Simulation summary

1. TlLuMg3S5 (R3m): r2SCAN+rVV10 bulk modulus 58 GPa
2. LiNi3AlO5 (Cm): r2SCAN meta-GGA bulk modulus 191 GPa
3. Ba5PbP2 (C2/c), spin-paired calculation: r2SCAN+rVV10 bulk modulus 29 GPa
4. CmHfTa3C5 (P63mc): r2SCAN meta-GGA bulk modulus 261 GPa
5. LuCoB4 (Cmmm): r2SCAN meta-GGA bulk modulus 227 GPa
6. Tl2CdSnTe4 (I-42m): r2SCAN+rVV10 bulk modulus 27 GPa
7. GdIr5 (P6/mmm): r2SCAN meta-GGA bulk modulus 252 GPa
8. RbRuOF4 (P21/m): r2SCAN+rVV10 bulk modulus 25 GPa
9. HfNiOs2 (P4/mmm): r2SCAN meta-GGA bulk modulus 268 GPa
10. DyMg7 (Pmmn): DFT (PBE) bulk modulus 38 GPa
11. ZrCrB4 (Cmmm): DFT (PBE) bulk modulus 252 GPa
12. Zn3PtS4 (Pm-3m): r2SCAN meta-GGA bulk modulus 114 GPa
13. CsIr2SbAs (P4/nmm): r2SCAN meta-GGA bulk modulus 52 GPa
14. V2RuOs (Fm-3m), spin-paired calculation: r2SCAN meta-GGA bulk modulus 292 GPa
15. MgBeS2 (I-42d): r2SCAN meta-GGA bulk modulus 76 GPa
16. half-Heusler VFeSb, spin-paired calculation: r2SCAN+rVV10 bulk modulus 180 GPa